DFT results

Q: What does DFT (r²SCAN) give for MnFeO2 [I4_1/a]?
A: The r2SCAN mean-field band gap underlying one-shot GW is 0.61 eV.

Task: estimate the DFT (r²SCAN) result for NiCoO2 [R-3m] (start: r²SCAN).
Answer: r2SCAN mean-field band gap underlying one-shot GW 0.85 eV

Q: What does DFT (r²SCAN) give for tetragonal spinel iron(II) chromite (start: r²SCAN)?
A: The r2SCAN mean-field band gap underlying one-shot GW is 0.63 eV.

Task: estimate the DFT (r²SCAN) result for MgMnP2O6 [P312] (start: r²SCAN).
Answer: r2SCAN mean-field band gap underlying one-shot GW 3.55 eV

Q: What does DFT (r²SCAN) give for KZnCrO3 [R3m] (start: r²SCAN)?
A: The r2SCAN mean-field band gap underlying one-shot GW is 2.52 eV.

Q: What does DFT (r²SCAN) give for potassium chromium disulfide (KCrS2) [R-3m] (start: r²SCAN)?
A: The r2SCAN mean-field band gap underlying one-shot GW is 1.84 eV.

Task: estimate the DFT (r²SCAN) result for CoCl [Fm-3m] (start: r²SCAN).
Answer: r2SCAN mean-field band gap underlying one-shot GW 1.24 eV

Q: What does DFT (r²SCAN) give for manganese chromate (MnCrO4) [Cmcm]?
A: The r2SCAN mean-field band gap underlying one-shot GW is 0.39 eV.